First-principles data

We ran HSE06 on r²SCAN geometries on a Zn atom (neighbours O at 1.93, 1.93 and 2.04 Å; nearest metal Zn at 2.95 Å; 1.99 Å from the defect) at an O vacancy (charge +1; the missing O was bonded to 2 In and 2 Zn; nearest metals In at 1.7 Å, Zn at 2.0 Å, Zn at 2.3 Å, Ga at 3.0 Å and In at 3.1 Å) in non-crystalline In–Ga–Zn oxide with [In]:[Ga]:[Zn] = 1:1:4 (remark: a learned potential made the glass; this form is never the stable one in HSE06) and found that its net s spin on the atom (in its PAW sphere) is 0.017 electrons, its net p spin on the atom (in its PAW sphere) is 0.022 electrons and its net d spin on the atom (in its PAW sphere) is 0.013 electrons.
We ran LAK on r²SCAN geometries on a Zn atom (neighbours O at 1.95, 1.96 and 1.97 Å; nearest metal Zn at 2.79 Å; 2.14 Å from the defect) at an O vacancy holding one H (charge 0; as H on metal; the missing O was bonded to 1 In and 2 Zn; nearest metals Zn at 1.8 Å, In at 1.9 Å, Zn at 2.1 Å, Zn at 2.5 Å and Zn at 3.2 Å) in a-InGaZnO4 (low density, 5.24 g/cc) (remark: a learned potential made the glass; this form is never the stable one in HSE06) and found that its net s spin on the atom (in its PAW sphere) is 0.005 electrons, its net p spin on the atom (in its PAW sphere) is 0.016 electrons and its net d spin on the atom (in its PAW sphere) is 0.013 electrons.
When an In atom (neighbours O at 2.03, 2.09, 2.13 and 2.24 Å; nearest metal In at 2.90 Å; 2.02 Å from the defect) at an O vacancy holding one H (charge 0; as H on metal; the missing O was bonded to 2 In and 1 Ga; nearest metals In at 2.0 Å, In at 2.1 Å, In at 3.4 Å, In at 3.5 Å and In at 3.7 Å) in amorphous In-Ga-O with In:Ga = 3:1 is calculated with LAK on r²SCAN geometries (remark: a learned potential made the glass; this form is never the stable one in HSE06), the net s spin on the atom (in its PAW sphere) is 0.050 electrons, the net p spin on the atom (in its PAW sphere) is 0.058 electrons and the net d spin on the atom (in its PAW sphere) is 0.012 electrons.
When an In atom (neighbours O at 2.09, 2.10, 2.11, 2.13, 2.23 and 2.31 Å; nearest metal Ga at 2.99 Å; 2.71 Å from the defect) at interstitial H (charge 0; as H on metal; nearest metals Ga at 1.9 Å, Ga at 2.5 Å, In at 2.7 Å, Ga at 2.7 Å and In at 2.7 Å) in amorphous In-Ga-O with In:Ga = 1:1 is calculated with LAK on r²SCAN geometries (remark: a learned potential made the glass; this form is never the stable one in HSE06), the net s spin on the atom (in its PAW sphere) is -0.003 electrons, the net p spin on the atom (in its PAW sphere) is -0.003 electrons and the net d spin on the atom (in its PAW sphere) is -0.001 electrons.
We ran HSE06 on r²SCAN geometries on a Zn atom (neighbours O at 1.90, 1.98 and 2.10 Å; H at 1.68 Å; nearest metal Zn at 2.78 Å; 1.68 Å from the defect) at an O vacancy holding one H (charge 0; as H on metal; the missing O was bonded to 1 Ga and 3 Zn; nearest metals Ga at 2.0 Å, Zn at 2.0 Å, Zn at 2.3 Å, Zn at 2.6 Å and Ga at 3.5 Å) in amorphous Ga-Zn-O with Ga:Zn = 1:2 (remark: a learned potential made the glass; this form is never the stable one in HSE06) and found that its net s spin on the atom (in its PAW sphere) is 0.003 electrons, its net p spin on the atom (in its PAW sphere) is 0.005 electrons and its net d spin on the atom (in its PAW sphere) is 0.002 electrons.
When a Zn atom (neighbours O at 1.87, 1.93 and 1.93 Å; nearest metal Ga at 3.13 Å; 2.02 Å from the defect) at an O vacancy holding two H (charge +1; as H2; the missing O was bonded to 1 In, 1 Ga and 1 Zn; nearest metals Ga at 2.0 Å, Zn at 2.0 Å, In at 2.9 Å, Ga at 3.1 Å and Ga at 3.2 Å) in non-crystalline In–Ga–Zn oxide with [In]:[Ga]:[Zn] = 1:2:1 is calculated with LAK on r²SCAN geometries (remark: a learned potential made the glass; this form is never the stable one in HSE06), the net s spin on the atom (in its PAW sphere) is 0.016 electrons, the net p spin on the atom (in its PAW sphere) is 0.026 electrons and the net d spin on the atom (in its PAW sphere) is 0.014 electrons.
When an In atom (neighbours O at 2.11, 2.13, 2.15, 2.28, 2.29 and 2.48 Å; H at 2.03 Å; nearest metal Zn at 2.87 Å; 2.03 Å from the defect) at an O vacancy holding one H (charge 0; as H on metal; the missing O was bonded to 3 In and 1 Zn; nearest metals In at 1.8 Å, Zn at 2.1 Å, In at 2.2 Å, In at 2.4 Å and Ga at 3.3 Å) in non-crystalline In–Ga–Zn oxide with [In]:[Ga]:[Zn] = 2:1:1 is calculated with r²SCAN (remark: a learned potential made the glass; it may ionize in a larger cell; this form is never the stable one in HSE06), the net s spin on the atom (in its PAW sphere) is 0.002 electrons, the net p spin on the atom (in its PAW sphere) is 0.006 electrons and the net d spin on the atom (in its PAW sphere) is 0.004 electrons.
We ran HSE06 on r²SCAN geometries on an In atom (neighbours O at 2.01, 2.04, 2.06 and 2.10 Å; nearest metal Zn at 2.88 Å; 4.49 Å from the defect) at an O vacancy (charge +1; the missing O was bonded to 2 Ga and 1 Zn; nearest metals Ga at 1.7 Å, Zn at 2.9 Å, Ga at 3.0 Å, Ga at 3.1 Å and Ga at 3.3 Å) in amorphous In-Ga-Zn oxide (In:Ga:Zn = 1:3:2) (remark: a learned potential made the glass; this form is never the stable one in HSE06) and found that its net s spin on the atom (in its PAW sphere) is 0.008 electrons, its net p spin on the atom (in its PAW sphere) is 0.004 electrons and its net d spin on the atom (in its PAW sphere) is 0.000 electrons.
We ran LAK on r²SCAN geometries on a Ga atom (neighbours O at 1.79, 1.85 and 1.87 Å; nearest metal Ga at 2.60 Å; 1.61 Å from the defect) with the most spin in its sphere at an O vacancy (charge +1; the missing O was bonded to 3 Ga; nearest metals Ga at 1.6 Å, Ga at 1.9 Å, Ga at 2.7 Å, Zn at 3.2 Å and Zn at 3.2 Å) in amorphous Ga-Zn-O with Ga:Zn = 1:1 (remark: a learned potential made the glass; this form is never the stable one in HSE06) and found that its net s spin on the atom (in its PAW sphere) is 0.053 electrons, its net p spin on the atom (in its PAW sphere) is 0.095 electrons and its net d spin on the atom (in its PAW sphere) is 0.017 electrons.
When an H atom (neighbours Ga at 1.61 Å (which has 3 O), Zn at 1.85 Å (4 O); nearest O at 2.41 and 2.73 Å) at an O vacancy holding one H (charge 0; as H on metal; the missing O was bonded to 2 Ga and 1 Zn; nearest metals Ga at 1.6 Å, Ga at 1.8 Å, Zn at 2.2 Å, Ga at 2.9 Å and Ga at 3.1 Å) in amorphous Ga-Zn-O with Ga:Zn = 5:1 is calculated with LAK on r²SCAN geometries (remark: a learned potential made the glass; it may ionize in a larger cell; this form is never the stable one in HSE06), the net s spin on the atom (in its PAW sphere) is 0.052 electrons.
When an In atom (neighbours O at 2.04, 2.14, 2.14, 2.27 and 2.29 Å; nearest metal In at 3.28 Å; 2.6 Å from the defect) at an O vacancy (charge +1; the missing O was bonded to 2 In, 1 Ga and 1 Zn; nearest metals Zn at 1.9 Å, In at 2.2 Å, Ga at 2.4 Å, In at 2.6 Å and Zn at 3.1 Å) in non-crystalline In–Ga–Zn oxide with [In]:[Ga]:[Zn] = 2:1:2 is calculated with HSE06 on r²SCAN geometries (remark: a learned potential made the glass; it may ionize in a larger cell; this form is never the stable one in HSE06), the net s spin on the atom (in its PAW sphere) is 0.010 electrons, the net p spin on the atom (in its PAW sphere) is 0.004 electrons and the net d spin on the atom (in its PAW sphere) is 0.002 electrons.
We ran LAK on r²SCAN geometries on a Ga atom (neighbours O at 1.84, 1.85 and 1.87 Å; nearest metal Zn at 2.67 Å; 2.77 Å from the defect) with the most spin in its sphere at an O vacancy holding one H (charge 0; as H on metal; the missing O was bonded to 1 Ga and 2 Zn; nearest metals Zn at 1.8 Å, Zn at 2.1 Å, Zn at 2.7 Å, Zn at 2.8 Å and Ga at 2.8 Å) in amorphous Ga-Zn-O with Ga:Zn = 1:5 (remark: a learned potential made the glass; the structure isn't a minimum in HSE06; this form is never the stable one in HSE06) and found that its net s spin on the atom (in its PAW sphere) is 0.055 electrons, its net p spin on the atom (in its PAW sphere) is 0.068 electrons and its net d spin on the atom (in its PAW sphere) is 0.021 electrons.